Computed values

When the selenium–antimony neutral-atom pair in isolation (most stable electronic state found) is calculated with scalar-relativistic r²SCAN, the highest occupied orbital energy (0.7 Å apart) is -2.66 eV, the highest occupied orbital energy (0.8 Å apart) is -2.47 eV, the highest occupied orbital energy (0.9 Å apart) is -2.45 eV, the highest occupied orbital energy (1 Å apart) is -2.53 eV, the highest occupied orbital energy (1.1 Å apart) is -2.65 eV and the highest occupied orbital energy (1.2 Å apart) is -2.77 eV.
We ran PBEsol ΔSCF on r²SCAN+rVV10 geometries on a Mo atom (in Cl4Mo; bonded to 4 Cl, and to O of the surface) of the adsorbed product of the step O-H* + MoCl5 → O-MoCl4* + HCl on α-cristobalite SiO<sub>2</sub>(101) slab with single (Q3) silanols at a coverage of 4.9 nm⁻² (surface concentration Γ = 0.61 nm⁻²) (remark: its lab check passed, but had no case like this; its calibration, in a metal, may not carry over; the product may have lower forms; less sure, as electrons probably drifted into a level that the hole pulls down; about the mean of a spin-split line; functionals disagree widely; less sure for a transition metal in a compound) and found that its core-level Mo 3d5/2 binding energy (from the vacuum level of the adsorbate-free surface, calibrated to one measured line) is 237.99 eV.
When the reaction Hf-O + HCl → Hf-Cl + H-O of one molecule with one Hf-O bond in amorphous phase of HfSiO<sub>4</sub> (at one 2.11 Å bond picked as typical, with the attacked Hf bonded to 6 O, and the leaving O to 1 Si and 2 Hf at angles of 92° and 135° to the bond, with the molecule beside it, before it reacts) is calculated with r²SCAN+rVV10 (remark: a learned potential made the glass), the Bader charge of the attacked Hf is 2.69 e, the Bader charge of the leaving O is -1.49 e, the Bader charge of the molecule's Cl is -0.43 e and the Bader charge of the transferred H is 0.42 e.
When substitutional N on the O site in amorphous In-Zn-O (In:Zn = 1:3) (at an O site with original Zn–O bonds of 1.92 and 2.15 Å and In–O bonds of 2.17 and 2.43 Å, E<sub>F</sub> at the CBM, referenced to ½N<sub>2</sub> and ½O<sub>2</sub>) is calculated with HISS (remark: a learned potential made the glass; not checked against measurements, and a related check on crystals missed; one site in one model), the formation energy (charge +1) is 6.04 eV.
We ran DFT-r2SCAN on Pmmn Cu3Al(100) with 16.3 O atoms per nm², deposited at random and annealed (mean of 2 samples, 92 Å² surface cell, with the a axis shorter than b) and found that its mean Al-O bond length between added atoms and the substrate is 1.79 Å and its mean Cu-O bond length between added atoms and the substrate is 1.95 Å.
We ran LAK on r²SCAN geometries on an O atom (neighbours In at 2.06 Å (which has 5 O), In at 2.11 Å (4 O), In at 2.13 Å (5 O); 3.67 Å from the defect) at an O vacancy (charge +1; the missing O was bonded to 3 In; nearest metals In at 1.9 Å, In at 2.1 Å, In at 2.7 Å, Zn at 3.2 Å and In at 3.6 Å) in amorphous 3:1:1 indium-gallium-zinc oxide (remark: a learned potential made the glass; this form is never the stable one in HSE06) and found that its net s spin on the atom (in its PAW sphere) is 0.003 electrons and its net p spin on the atom (in its PAW sphere) is 0.048 electrons.
When ZnO (P63mc) with Si on 2.08% of the Zn sites (8.8×10²⁰ cm⁻³) (periodic array of neutral dopants, at the undoped r2SCAN lattice, no spin-orbit coupling) is calculated with TASK on r²SCAN geometries (remark: not checked against measurements), the Fermi level above the conduction band edge (undoped host with as many electrons in jellium) is 1.419 eV.
We ran DFT-r2SCAN on an In atom (bonded to 5 O; 1.96 Å from the defect) at an O vacancy (charge +2; the missing O was bonded to 2 In and 2 Zn; nearest metals In at 2.0 Å, Zn at 2.5 Å, In at 2.6 Å, Zn at 3.1 Å and Zn at 3.3 Å) in amorphous InGaZnO4 of low density (5.53 g/cm³) (remark: such values missed their lab check, which had only other elements; a learned potential made the glass; includes a lasting rearrangement of the glass) and found that its quadrupole coupling C_Q of ¹¹⁵In is 106 MHz and its field-gradient asymmetry η is 0.16.
When the transfer of one H atom from adsorbed cyclo[CH<sub>2</sub>CHCHCHCHCH] to the Mo(321) surface to leave adsorbed C<sub>6</sub>H<sub>6</sub> is calculated with rev-vdW-DF2 (remark: this method missed its lab check), the activation barrier from the adsorbed reactant is 0.21 eV.
When Al(N(CH<sub>3</sub>)<sub>2</sub>)Cl<sub>2</sub>* → Al(N(CH<sub>3</sub>)<sub>2</sub>)Cl* + Cl* on the Al-terminated Al<sub>3</sub>Ta(110) surface is calculated with RPBE//rev-vdW-DF2 (remark: this method puts whole depositions too far uphill), the reaction energy (each species adsorbed separately) is 0.37 eV.
We ran DFT-HSE06 on Pt on Si's site in 4H-SiC [P63mc] (on the 2b site with 4 C neighbours at a mean 1.89 Å) and found that its emission width at 300 K (hole capture at charge -1) is 0.39 eV.
We ran B2GP-PLYP-D3(BJ)//ωB97X-D3(BJ) on dissociative electron attachment to gas-phase IrO<sub>2</sub>(OH) producing IrO<sub>2</sub>⁻ and OH (remark: not checked against measurements) and found that its thermochemical threshold energy at 0 K is 0.20 eV.
When the etch reaction NiCl2(s) + 2 PEt3(g) → NiCl2(PEt3)2(g) of periodic bulk crystal of NiCl<sub>2</sub> [R-3m] is calculated with RPBE//r²SCAN+rVV10 (remark: only r2SCAN+rVV10 has a lab check's verdict; another spin state is close in energy), the overall reaction energy per atom removed is -1.42 eV.
When an In atom (bonded to 5 O at 2.11 to 2.18 Å) in amorphous indium-gallium oxide (3:1 In:Ga) (defect-free quenched configuration #2) is calculated with DFT-r2SCAN (remark: such values missed their lab check, which had only other elements; a learned potential made the glass; the sign means little, as η is near 1), the quadrupole coupling C_Q of ¹¹⁵In is -185 MHz and the field-gradient asymmetry η is 0.96.
When [Co(H<sub>2</sub>O)<sub>6</sub>]²⁺ + C<sub>5</sub>H<sub>10</sub>NO<sub>2</sub>S⁻ = [Co(C<sub>5</sub>H<sub>10</sub>NO<sub>2</sub>S)(H<sub>2</sub>O)<sub>3</sub>]⁺ + 3 H<sub>2</sub>O (aqueous) (ligand, in any protonation state: L-methioninate) is calculated with r²SCAN-D4/SMD//B3LYP-D4 with no outer waters (remark: the same calculation in ωB97M-V/SMD missed its lab check; the method's mean absolute error on like measurements is 8.8 log units), the log10 of the binding constant at 25 °C is 17.1.
When the reaction Ru(cymene)(chd)* → Ru(cyclo[C(C(CH3)2)CHCHC(CH3)CHCH])(chd)* + H* on Ru(0001) precovered with 10.1 H per nm² (1.59 nm² cell, chd: 1,3-cyclohexadiene, cymene: p-cymene) is calculated with RPBE//rev-vdW-DF2 (remark: the search may have missed a lower arrangement of the layer), the energy of the transition state less that on the clean surface, both relative to the gas is 0.57 eV.
When gaseous [Sb(OEt)3]2 is calculated with PBE0-D3(BJ), the shortest Sb-O distance (centre to ligand) is 1.947 Å, the longest Sb-O distance (centre to ligand) is 2.490 Å, the intrinsic atomic orbital charge on the central Sb is 1.44 e, the Bader charge on the central Sb is 1.95 e and the distance between the two central atoms is 3.737 Å.
When Co/Al(111) (single adatom) is calculated with RPBE (remark: the same calculation in r2SCAN+rVV10 missed its lab check on metal adatoms; functionals disagree on its spin), the adsorption energy from the free atom (negative if bound) is -3.125 eV.
We ran DFT-r2SCAN on Pt<sub>Ti</sub> in TiAl<sub>3</sub> [#139] and found that its Bader charge of Pt is -2.85 e, its magnetic moment of Pt is 0.0 μB, its relaxation volume is -3.0 Å³ and its shortest Pt-Al distance is 2.67 Å.
We ran optB88-vdW//rev-vdW-DF2 on SiCl<sub>2</sub>F<sub>2</sub> adsorbed on Ni-terminated δ-Ni<sub>2</sub>Si(100) (axes b < a < c) (remark: the same calculation in rev-vdW-DF2 missed its lab check) and found that its adsorption energy (negative if bound) is -0.78 eV and its formation energy (against HF(g), SiH4(g), HCl(g) and H2(g)) is -5.07 eV.
When the reaction Al(C2H5)3* → Al(C2H5)2* + C2H5* on Al/Ni-terminated NiAl(110) precovered with 4.3 CO per nm² (lateral cell area: 0.94 nm²) is calculated with harmonic transition-state theory on optB88-vdW//rev-vdW-DF2 (remark: the same calculation in rev-vdW-DF2 missed its lab check on clean surfaces' barriers; it may split as it lands; may be too fast, as any rise to the separated fragments isn't counted), the log10 of the forward rate constant in s⁻¹ (200 °C) is 12.1, the log10 of the forward rate constant in s⁻¹ (300 °C) is 12.4 and the log10 of the forward rate constant in s⁻¹ (400 °C) is 12.6.
When a 4-layer stack of BN in Ab Ca Ac Cb stacking (stacking listed bottom to top, anions in uppercase) is calculated with optB86b-vdW (remark: not checked against measurements), the mean electrostatic potential at layer 2's atoms minus layer 1's (from the bottom) is -114.7 mV, the mean electrostatic potential at layer 3's atoms minus layer 2's (from the bottom) is 0.0 mV and the mean electrostatic potential at layer 4's atoms minus layer 3's (from the bottom) is 114.7 mV.
When OH⁻ formation from Si(OH)<sub>3</sub> by gas-phase DEA with loss of neutral Si(OH)<sub>2</sub> is calculated with r²SCAN-D4//ωB97X-D3(BJ) (remark: not checked against measurements), the thermochemical threshold energy at 0 K is 1.98 eV.
We ran CCSD(T)//ωB97X-D3(BJ) on gaseous MoHF (name: fluorohydridomolybdenum) (remark: not checked against measurements; spin-contaminated) and found that its vertical electron affinity is 0.72 eV.